ScB2/4H-SiC (0001) stack
functional: DFT (r2SCAN)
interface energy: 0.83 J/m²

InBi/GaN (000-1) stack
functional: r2SCAN with HSE06 band edges
remark: this method failed its lab check
electron barrier: 2.04 eV
hole barrier: 1.11 eV

HfZrO4 (10-2) [P2_1] on Al (111) [Fm-3m]
functional: r2SCAN+rVV10
remark: this method missed its lab check
static permittivity of the film along the normal: 20.8

Ti5Te4 (110) [I4/m] on MgF2 (100) [P4_2/mnm]
functional: r2SCAN+rVV10
shortest distance across: 2.23 Å
interface dipole: 0.08 eV

CoIn on amorphous ZrO2
functional: r2SCAN with HSE06 band edges
remark: a learned potential made the glass; doubtful
hole barrier: 3.89 eV

Ru (10-10) [P6_3/mmc] on InGaO3 (0001) [P6_3/mmc]
functional: r2SCAN+rVV10
shortest distance across: 1.94 Å
interface dipole: 0.07 eV

Pt5Ga3 on CdSe(0001)
functional: r2SCAN with HSE06 band edges
remark: this method failed its lab check
electron barrier: 0.14 eV
hole barrier: 1.27 eV

Pb (001)/Re-ended ReB2 (0001) (rhenium diboride type) stack
functional: r2SCAN+rVV10
work of separation: 2.29 J/m²
work of adhesion (at most twice the metal's surface energy): 0.93 J/m²
contact angle: 0 degrees
spacing: 2.43 Å

Ni2Si (001) [Pnma] contact to BaZnF4 (010) [Cmc2_1]
functional: r2SCAN+rVV10 with HSE06 band edges
remark: this method failed a lab check: a barrier's change between two metals on one substrate
electron barrier: 1.55 eV
hole barrier: 5.61 eV

Ti2AlN (10-10) [P6_3/mmc] contact to ZrSe3 (001) [P2_1/m]
functional: r2SCAN+rVV10 with HSE06 band edges
remark: this method failed a lab check: a barrier's change between two metals on one substrate
electron barrier: 0.14 eV
hole barrier: 0.81 eV

Sb in place of Ge or Si at the interface of Si0.5Ge0.5 on Si(001), 1.69×10¹⁴ per cm²
functional: hybrid DFT (HSE06)
remark: the alloy is an ordered stand-in
energy relative to the main interface site (in place of Si, in the interior of Si): 0.00 eV
energy relative to the main interface site (in place of Si, in the third atomic layer of Si): 0.00 eV
energy relative to the main interface site (in place of Si, in the first atomic layer of Si): 0.01 eV
energy relative to the main interface site (in place of Ge, in the interior of Si0.5Ge0.5): 0.05 eV

AlP (111)A [F-43m] deposited on AgScSe2 (0001) [P-3m1]
functional: r2SCAN+rVV10 with HSE06 band edges
valence offset (film less substrate): -0.03 eV
conduction offset (film less substrate): 0.88 eV

TaRu (110) [P4/mmm] on AgGaSe2 (110) [I-42d]
functional: r2SCAN+rVV10
remark: this method failed a lab check: work of separation
work of separation: 2.47 J/m²

LaScO3 (100) [Pnma] on monolayer WSe2
functional: r2SCAN+rVV10
remark: this method missed its lab check
static permittivity of the film's bulk crystal along the normal: 28.2
electronic permittivity of the film's bulk crystal along the normal: 4.65

Te (10-10) [P3_121] on MgB7 (011) [Imma]
functional: r2SCAN+rVV10
work of separation: 1.44 J/m²
shortest distance across: 2.26 Å
interface dipole: -0.52 eV

InGaP (43.75% In)/GaAsP (87.5% P), strained to AlAs0.0625P0.9375 (110)
functional: HSE06+SOC
electron barrier from the first layer into the second: 0.377 eV
hole barrier from the first layer into the second: 0.131 eV
calculated first layer's gap: 1.636 eV
calculated second layer's gap: 2.144 eV

ScGe on Si(111)
functional: DFT (r2SCAN)
interface energy: 0.64 J/m²

La2Zr2O7 (110) [Fd-3m] on La3TaO7 (001) [Cmcm]
functional: r2SCAN+rVV10
work of separation: 1.64 J/m²
shortest distance across: 1.94 Å

Pm-3m LaCd(100) on Fm-3m PbSe(100)
functional: r2SCAN+rVV10
remark: this method failed a lab check: work of separation
work of separation: 1.68 J/m²

BaSe3 (001) [P-42_1m] deposited on CaO (100) [Fm-3m]
functional: r2SCAN+rVV10 with HSE06 band edges
valence offset (film less substrate): -0.53 eV
conduction offset (film less substrate): -3.98 eV

AlF3 (01-12) [R-3c] on TaC (100) [Fm-3m]
functional: r2SCAN+rVV10
remark: an idealized interface; this method failed its lab check
inverse interface capacitance with frozen ions: -2.8 m²/F
added equivalent oxide thickness with frozen ions: -1.0 Å

MgS0.3125Se0.5625Te0.125/InP, strained to InP (110)
functional: HSE06+SOC
remark: this method failed a lab check: barrier for electrons
electron barrier from the first layer into the second: -0.745 eV

Cmcm BaPd(010) on Cmc21 WP2(021)
functional: r2SCAN+rVV10
work of separation: 1.73 J/m²
shortest distance across: 2.37 Å
contact potential: -3.13 eV

Li (110)/PbO (001) (litharge type) stack
functional: r2SCAN+rVV10
remark: this method failed its lab check
work of separation: 0.31 J/m²
work of adhesion (at most twice the metal's surface energy): 0.31 J/m²
contact angle: 116 degrees